r²SCAN predicts that cleavage along a (10-10) plane doped with Si at Al sites in AlN in No. 186 (wurtzite structure, 1.62 Si per nm² or 1 per 4 primitive cells of the plane, neutral cell, cut between atomic planes 1.79 Å apart, with Al and N outermost on both sides) has a rigid-body separation energy E<sub>sep</sub> at a crack opening of 0.25 Å of 0.565 J/m², a rigid-body separation energy E<sub>sep</sub> at a crack opening of 0.4 Å of 1.158 J/m², a rigid-body separation energy E<sub>sep</sub> at a crack opening of 0.45 Å of 1.359 J/m², a rigid-body separation energy E<sub>sep</sub> at a crack opening of 0.65 Å of 2.129 J/m², a rigid-body separation energy E<sub>sep</sub> at a crack opening of 0.9 Å of 2.957 J/m² and a rigid-body separation energy E<sub>sep</sub> at a crack opening of 1.4 Å of 4.098 J/m².
RPBE-D3//r2SCAN+rVV10 gives MoCl5 adsorbed on bare GaN(10-10) (coverage 1.01 per nm², reacted: split into MoCl3 (on Ga and N) and 2 × Cl (on Ga), 2 Mo-Cl bonds opened) (remark: not checked against measurements; other products may be lower) an E<sub>ads</sub> for reactive adsorption from the gas phase (negative if exothermic) of -4.76 eV.
ωB97M-V//ωB97X-D3(BJ) gives gaseous Zr(GeH3)Cl3 (name: trichloro(germyl)zirconium) (remark: not checked against measurements) an adiabatic IE with rearrangement upon ionization of 8.84 eV.
r²SCAN predicts that a N vacancy complexed with a substitutional Be impurity at the B site in zincblende BN (in its lowest form at each charge) (remark: not checked against measurements) has a relaxation volume ΔV<sub>rel</sub> of the +1 charge state, Fermi energy at the valence band edge of 3.4 Å³, a ΔV<sub>rel</sub> (q = +1, E<sub>F</sub> = E<sub>C</sub>) of 4.0 Å³, a ∂E^f/∂ε<sub>biax</sub>, (001) plane, tensile ε > 0, q = +1, E<sub>F</sub> = VBM of -132 meV/%, a strain derivative of the defect formation energy for uniaxial stress along [110] (tensile strain positive), charge state +1, E<sub>F</sub> at the VBM, minimum over defect orientations of -94 meV/% and a strain coefficient of the formation energy (tension positive) for uniaxial loading along [110] with free lateral relaxation, most positive over orientations, charge +1, Fermi level at E<sub>V</sub> of -38 meV/%.
G0W0@ωB97X-D3(BJ)//ωB97X-D3(BJ) gives gaseous GeH3(NEt2) (name: (diethylamino)germane) a binding energy of occupied level 1 counted down from the HOMO, degenerate levels counted once of 8.4 eV, a binding energy of occupied level 2 counted down from the HOMO, degenerate levels counted once of 11.5 eV, a binding energy of occupied level 3 counted down from the HOMO, degenerate levels counted once of 12.1 eV, a binding energy of occupied level 4 counted down from the HOMO, degenerate levels counted once of 12.1 eV, a binding energy of occupied level 5 counted down from the HOMO, degenerate levels counted once of 12.3 eV and a binding energy of occupied level 6 counted down from the HOMO, degenerate levels counted once of 12.7 eV.
r²SCAN predicts that bulk GaAs (F-43m) in which 1.56% of the gallium sites are occupied by zirconium (impurity density 3.4×10²⁰ cm⁻³) (periodic array of neutral dopants, at the undoped r2SCAN lattice) has an average relative lattice constant change expected on relaxing the supercell of 0.178 % and a ratio of linear lattice strain to dopant concentration, ε/N of 5.19 Å³.
ωB97M-V/C-PCM//B3LYP-D4 predicts that the aqueous oxidation of the Si-Si bond of Si(OH)3-Si(OH)3 (a cluster model of silicon) by peracetic acid (3 further explicit waters, etchant at 1 mol/L, multistep oxidation) (remark: this method missed its lab check; the change with temperature is unreliable) has a common logarithm of the transition-state theory (TST) rate per bond per second in 1 molar etchant at 80 °C of -2.4.
HSE06 on r2SCAN geometries predicts that an O atom (bonded to 1 In, 1 Ga and 2 Zn; to 1 In, 1 Ga and 1 Zn without the defect; 3.55 Å from the defect) at an O vacancy with one H 3.5 Å away (charge -1; as H on metal; the missing O was bonded to 2 In and 1 Ga; the metals nearest to the vacant site are In at 1.7 Å, In at 1.8 Å, In at 2.1 Å, In at 3.0 Å and In at 3.6 Å) in amorphous multicomponent oxide with In, Ga and Zn cations in a mole ratio of 4:1:1 (remark: such values missed their lab check; a learned potential made the glass; it may ionize in a larger cell; metals trap two of the electrons, and in HSE06 such forms are almost never as stable as charge +1) has a ¹⁷O quadrupolar coupling constant C_Q of 2.69 MHz.
r²SCAN gives cubic BN (F-43m) with Be on 6.25% of the B sites (5.3×10²¹ cm⁻³) (periodic array of neutral dopants, at the undoped r2SCAN lattice, no spin-orbit coupling) (remark: not checked against measurements) a distance of E<sub>F</sub> below the VB edge (undoped host, equal number of holes, jellium countercharge) of 0.501 eV.
r²SCAN predicts that O vacancy near the amorphous ZrO<sub>2</sub>/amorphous SiO<sub>2</sub> interface (2.0 Å into the amorphous ZrO2 from interface 2, at a site bonded to 3 Zr, Fermi level at the VBM of amorphous ZrO2, against O2 molecules) (remark: one site in one model; a lower structure may be missing; not checked against measurements) has an E^f (q = +2) of -1.82 eV.
G0W0@ωB97X-D3(BJ)//ωB97X-D3(BJ) gives gaseous TaF2Cl2 (name: dichlorodifluorotantalum) (remark: not checked against measurements) a binding energy of occupied level 13 counted down from the HOMO, degenerate levels counted once of 25.2 eV, a binding energy of occupied level 14 counted down from the HOMO, degenerate levels counted once of 36.1 eV and a binding energy of occupied level 15 counted down from the HOMO, degenerate levels counted once of 36.9 eV.
r²SCAN predicts that an O atom (bonded to 2 In and 2 Ga; 3.81 Å from the defect) at interstitial H (charge -1; as a hydroxyl; nearest metals Ga at 2.3 Å, Ga at 2.3 Å, Ga at 2.7 Å, In at 2.8 Å and In at 2.9 Å) in amorphous multicomponent oxide with In, Ga and Zn cations in a mole ratio of 2:3:1 (remark: such values missed their lab check; a learned potential made the glass; metals trap two of the electrons, and in HSE06 such forms are almost never as stable as charge +1) has a ¹⁷O quadrupolar coupling constant C_Q of 3.49 MHz and a quadrupolar asymmetry parameter η<sub>Q</sub> of 0.53.